Calculated properties

an O vacancy in amorphous InGaZnO4 of low density (5.24 g/cm³), 168-atom sample no. 2
functional: r²SCAN + transition-state theory
remark: a learned potential made the glass; not checked against measurements
lg(D / cm² s⁻¹) at 100 °C, Fermi level at E_C, with trapping at charge 0: -20.8
lg(D / cm² s⁻¹) at 200 °C, Fermi level at E_C, with trapping at charge 0: -16.9
lg(D / cm² s⁻¹) at 300 °C, Fermi level at E_C, with trapping at charge 0: -14.3
lg(D / cm² s⁻¹) at 400 °C, Fermi level at E_C, with trapping at charge 0: -12.5

hydrogen interstitial defect in amorphous In-Ga-Zn oxide of metal composition In:Ga:Zn = 1:3:2, sample #6, 168 atoms
functional: r²SCAN + transition-state theory
remark: a learned potential made the glass; the activation energy is too high, to judge by measurements
lg(D / cm² s⁻¹) at 100 °C, Fermi level at E_C, with trapping at charge -1: -16.2
lg(D / cm² s⁻¹) at 200 °C, Fermi level at E_C, with trapping at charge -1: -12.9
lg(D / cm² s⁻¹) at 300 °C, Fermi level at E_C, with trapping at charge -1: -10.7
lg(D / cm² s⁻¹) at 400 °C, Fermi level at E_C, with trapping at charge -1: -9.2

an O vacancy in amorphous In-Ga oxide (In:Ga = 1:5), 180-atom sample no. 6
functional: r²SCAN + transition-state theory
remark: a learned potential made the glass; not checked against measurements; corrected for the glass's own relaxation
log10 D (cm²/s) at 100 °C, q = +2: -27.3
log10 D (cm²/s) at 200 °C, q = +2: -21.7
log10 D (cm²/s) at 300 °C, q = +2: -18.1
log10 D (cm²/s) at 400 °C, q = +2: -15.6